Computed values

ZnCSe3 (R-3c) by RPBE → computed E_g (direct) 0.173 eV
InGaAlN3 (P3m1), under biaxial strain of -2.4% in the (0001) plane, other dimensions fixed by HSE06@PBE → computed E_g (direct) 2.014 eV